DFT results

paradamite (Zn2(AsO4)(OH)) | r2SCAN | quadrupole coupling size (As) 19.6 MHz | highest NQR line (As) 10.5 MHz